Computed values

crystal & space group & system & functional & remark & equilibrium activation energy of diffusion by Ti vacancies, from its most stable site (Ti-rich) [eV] & equilibrium activation energy of diffusion by Ti vacancies, from its most stable site (N-rich) [eV] \\
\hline
tetragonal dititanium nitride & No. 136 & Co solute, chemical-potential range limited by precipitation of the pure elements or by vacancies forming spontaneously, without other compounds as competing phases & PBEsol on r2SCAN geometries & the same calculation in r2SCAN missed its lab check & 6.48 & 3.68 \\